amorphous SiO2 film surface with an areal OH density of 4.1/nm², tricarbonyl(1,3-cyclohexadiene)ruthenium adsorbed on a full inhibitor layer of trimethoxy(propyl)silane (bound by Si(nPr)(OMe)3 + H* → SiC5H13O2* + CH4O; 2.8 per nm²), 1.45 nm² cell, gas at 10 Pa | transition-state theory on optB88-vdW//r2SCAN+rVV10 (remark: not checked against measurements; one patch of a glass that a learned potential made; the slab has a lower form; with estimated vibrations) | log10 of the equilibrium fractional coverage of the molecular (non-dissociated) precursor state at 250 °C, ignoring its reactions: -7.5